Computed values

compound & space group & case & functional & remark & result \\
\hline
Sc2Pd9Te & P4/mmm, no. 123 & Pt at the Pd position (site 4 of 4), Pt doping level: 2.78% & hybrid DFT (HSE06) & - & N(E) within ~0.4 eV of EF 0.366 states/eV per atom \\
Pd2Au3In2 & - & (100) thin film, roughly 9 angstroms thick, using the ordered phase's crystallographic axes, outermost palladium atoms replaced by silver & DFT-PBEsol & doubtful & N(E) within ~0.2 eV of EF 0.384 states/eV per atom \\
Cu4As & I4/m, no. 87 & (1 1 0) surface, 8.2 Å thick film & hybrid DFT (HSE06) & - & N(E) within ~0.2 eV of EF 0.193 states/eV per atom \\
ZnP2 & Pna21, no. 33 & - & MS-PBEl & - & me* 0.50 m₀ \\
BaCa2Mg2In2 & R-3m, no. 166 & (11-20) surface, 12.7 Å thick film & AM05 & - & workfunction 2.52 eV \\
YScIr & P-62m, no. 189 & (10-10) surface, 12.2 Å thick film & DFT (r2SCAN) & - & N(E) within ~0.2 eV of EF 0.933 states/eV per atom \\
ScAg8 & I4/mmm, no. 139 & (1 0 0) surface, 8.6 Å thick film & HSEsol & - & workfunction 4.32 eV \\
CeCoC2 & Cc, no. 9 & (0 1 0) surface, 5.2 Å thick film & DFT (r2SCAN) & - & ionization potential (IP) 3.18 eV \\
Mg5ZnO6 & P4/mmm & Au substituting for Zn, 1 in 4 & DFT (r2SCAN) & doubtful & total spin moment per cell 0.375 Bohr magnetons; highest spin magnetic moment among all atomic sites 0.170 Bohr magnetons \\
ZrTiMoCu & F-43m, no. 216 & Cr at the Ti position, sublattice concentration 1/8 & BEEF-vdW & doubtful: it includes the strain energy of another functional's geometry & substitution energy E_sub 1.19 eV \\
Cu3In & P63/mmc, no. 194 & - & TPSS & doubtful: it includes the strain energy of another functional's geometry & E_f 0.00 eV per atom \\
VNICl3 & - & S at the Cl position (site 3 of 3) in a sheet, S doping level: 16.7% & hybrid DFT (HSE06) & doubtful & theoretical maximum gap around the Fermi energy 1.399 eV; total spin moment per cell 0.000 Bohr magnetons; highest spin magnetic moment among all atomic sites 0.000 Bohr magnetons \\